Computed values

Q: What does r²SCAN give for Pd2(OH)F3 (space group P21)?
A: The magnetization M is 0.00 μB per atom.

Task: estimate the r²SCAN result for CuS2 (space group Pnma).
Answer: magnetization M 0.00 μB per atom

Q: What does r2SCAN+rVV10 give for Rb2MgHfS4 (space group I-42m)?
A: The magnetization M is 0.00 μB per atom.

Task: estimate the r2SCAN+U result for A-site-ordered perovskite YMn3Al4O12.
Answer: magnetization M 0.00 μB per atom